| crystal | space group | case | theory | Seebeck coefficient at 900 K (doping 1e+18 per cm³) [μV/K] | Seebeck coefficient at 900 K (doping 1e+19 per cm³) [μV/K] | Seebeck coefficient at 900 K (doping 1e+20 per cm³) [μV/K] | Seebeck coefficient at 900 K (doping 1e+21 per cm³) [μV/K] |
|---|---|---|---|---|---|---|---|
| scheelite-type KReO₄ | - | conduction electrons | HSE06 with spin–orbit coupling | -798 | -600 | -402 | -212 |
| LaAs₂P | Pm, monoclinic | valence-band holes | HSE06 with spin–orbit coupling | -14 | 4 | 136 | 126 |
| SrYAgTe2Se | Cmcm | holes | HSE06 with spin–orbit coupling | 604 | 407 | 220 | 77 |
| LiClO4 | Pnma | electrons | HSE06 with spin–orbit coupling | -610 | -412 | -222 | -81 |
| LuBiO3 | Pnma | electrons | r2SCAN with spin–orbit coupling | -774 | -576 | -378 | -183 |
| Sr₂(CN₂)Cl₂ | C2/m, monoclinic | conduction electrons | HSE06 with spin–orbit coupling | -552 | -355 | -176 | -90 |
| wurtzite CdO | P6₃mc, hexagonal | valence-band holes | HSE06 with spin–orbit coupling | 718 | 574 | 378 | 195 |
| BiRhTeO₆ | P-31c, trigonal | valence-band holes | HSE06 with spin–orbit coupling | 756 | 558 | 360 | 164 |